Computed values

* BaPd2P4 [I4/mmm], r2SCAN structure: DFT-HSE06 ballistic conductance per area (across the (001) plane) 0.150 ×10¹⁵ S/m², ballistic conductance per area (across the (100) plane) 0.190 ×10¹⁵ S/m², ballistic conductance per area (across the (110) plane) 0.198 ×10¹⁵ S/m², ballistic conductance per area (across the (101) plane) 0.178 ×10¹⁵ S/m², ballistic conductance per area (across the (111) plane) 0.184 ×10¹⁵ S/m²
* the reaction Rh(C2H5)(CO)2* → Rh(C2H4)(CO)2* + H* on Rh(111): harmonic transition-state theory on rev-vdW-DF2 (remark: this method missed its lab check on barriers; further bonds break past the saddle) log10 of the forward rate constant in s⁻¹ (200 °C) 10.1, log10 of the forward rate constant in s⁻¹ (300 °C) 10.8, log10 of the forward rate constant in s⁻¹ (400 °C) 11.3, log10 of the backward rate constant in s⁻¹ (300 °C, per site at unit coverages) 6.4
* 2H-MoS2 [P6_3/mmc, no. 194], substitutional phosphorus on the sulfur site next to a hydrogen interstitial defect, 2H polytype, at the measured lattice, charge 0, C3v symmetry, local vibrational mode: the highest of 2, mainly a stretch of P-H: DFT-r2SCAN anharmonic fundamental wavenumber (along this mode alone) 2389 cm-1, anharmonic first-overtone wavenumber 4683 cm-1, anharmonic fundamental wavenumber (with D in place of H) 1735 cm-1, anharmonic H/D wavenumber ratio 1.377, anharmonic change of the wavenumber (from the harmonic one) -3.8 %
* aluminum adatom on molybdenum (110): transition-state theory on r²SCAN+rVV10 (remark: this method missed its lab check on barriers) rate per path of hopping in the easiest direction (25 °C) 16000 s⁻¹, rate per path of hopping in the easiest direction (100 °C) 780000 s⁻¹, rate per path of hopping in the easiest direction (250 °C) 6.7e+07 s⁻¹, rate per path of hopping in the easiest direction (400 °C) 7.9e+08 s⁻¹
* periodically repeated stack of (001)-oriented TiO2 and HfO2 layers on a common anatase lattice, 1 and 1 cation planes in turn, stress-free, space group C2: HSE06 on r²SCAN+rVV10 geometries (remark: not checked against measurements) calculated band gap 4.07 eV
* dissociation of adsorbed SiFI2 into SiFI* and I* on Si-terminated CoSi2(111): optB88-vdW//rev-vdW-DF2 (remark: the same calculation in rev-vdW-DF2 missed its lab check) activation barrier from the adsorbed reactant 0.05 eV
* oxygen-vacancy–sulfur complex near the interface of an amorphous Al2O3 film on amorphous InGaZnO4, 0.2 Å into the amorphous InGaZnO4 from interface 1: DFT-r2SCAN (remark: one site in one model; shallow levels aren't counted; includes a wider rearrangement of the stack) stable charge with the Fermi level at the VBM of amorphous InGaZnO4 4 e, stable charge with the Fermi level at the CBM of amorphous InGaZnO4 0.00 e
* chlorine–rhenium neutral-atom pair in isolation, lowest electronic state found, relative to the separate atoms: scalar-relativistic r²SCAN (remark: not checked against measurements) interaction energy (0.3 Å apart) 7429.0 eV, interaction energy (0.35 Å apart) 4969.6 eV, interaction energy (0.4 Å apart) 3436.7 eV, interaction energy (0.45 Å apart) 2420.2 eV, interaction energy (0.5 Å apart) 1737.3 eV, interaction energy (0.6 Å apart) 957.2 eV
* one Hf atom on free-standing monolayer 1H-WSe2 with one Se vacancy in the upper face, at the transition state for passing through: r²SCAN+rVV10 height above the sheet's mid-plane -3.09 Å, Bader charge of Hf 1.25 e, Hirshfeld moment of Hf 1.36 μB, net spin moment 2 μB, shortest Hf-Se distance 2.45 Å, shortest Hf-W distance 3.19 Å
* amorphous InGaZnO4 with a low mass density of 5.53 g cm⁻³, H atom (neighbours Zn at 1.60 Å (which has 2 O), In at 2.01 Å (5 O); nearest O at 2.81 and 2.82 Å) at an O vacancy holding one H (charge 0; as H on metal; the missing O was bonded to 2 In, 1 Ga and 1 Zn; nearest metals Zn at 1.6 Å, In at 2.1 Å, In at 2.7 Å, Ga at 3.2 Å and Zn at 3.5 Å): HSE06 on r²SCAN geometries (remark: a learned potential made the glass; this form is never the stable one in HSE06) net s spin on the atom (in its PAW sphere) 0.049 electrons
* SbClBr + Cl⁻ channel of DEA to gaseous SbCl2Br: ωB97M-V//ωB97X-D3(BJ) (remark: not checked against measurements) thermochemical threshold energy at 0 K -0.28 eV
* interstitial H in non-crystalline In-Zn oxide of metal ratio In:Zn = 5:1, 174-atom sample no. 4: r²SCAN + transition-state theory (remark: a learned potential made the glass; not checked against measurements) ratio of the proton's diffusivity to the deuteron's (at 100 °C) 3.1, ratio of the proton's diffusivity to the deuteron's (at 200 °C) 2.4, ratio of the proton's diffusivity to the deuteron's (at 300 °C) 2.1, ratio of the proton's diffusivity to the deuteron's (at 400 °C) 1.9
* bulk InAs (F-43m) in which Si substitutes for 6.25% of the In (N_Si = 1.1×10²¹ cm⁻³), periodic array of neutral dopants, at the undoped r2SCAN+rVV10 lattice, no spin-orbit coupling: TASK on r²SCAN geometries (remark: not checked against measurements; the sampled k-points may miss some valleys) Fermi level above the conduction band edge 1.369 eV
* amorphous In-Ga-Zn-O (In:Ga:Zn = 3:1:1), O atom (bonded to 2 Ga; 3.18 Å from the defect) at interstitial H (charge -1; as H on metal; nearest metals In at 1.8 Å, In at 2.2 Å, Ga at 2.9 Å, In at 3.0 Å and Zn at 3.7 Å): LAK on r²SCAN geometries (remark: such values missed their lab check; a learned potential made the glass; usually not the lowest form at this charge; includes a lasting rearrangement of the glass) quadrupole coupling C_Q of ¹⁷O -5.81 MHz
* (111) face of Si with one Si–H bond per top-layer atom, ordered monolayer of the alkene C20H40 (Si-H* + R-CH=CH2 → Si-CH2CH2R*, R = octadecyl), 5.21 molecules per nm², 2 per cell: rev-vdW-DF2 (remark: this kind of calculation missed its lab check; such changes were mostly too negative) change in work function on coating (the step in the vacuum level, with no band bending) -0.92 eV
* amorphous HfO2 slab terminated by 6.7 F per nm², reaction F* + BuSH → SBu* + HF (BuSH = butanethiol), 1.19 nm² cell: optB88-vdW//r²SCAN+rVV10 (remark: not checked against measurements; one patch of a glass that a learned potential made; other bonds change too; the slab has a lower form) reaction energy (from the separated reactants to the adsorbed products) -0.52 eV, reaction energy (from the separated reactants to the separated products) 0.62 eV, desorption energy of the gaseous product 1.14 eV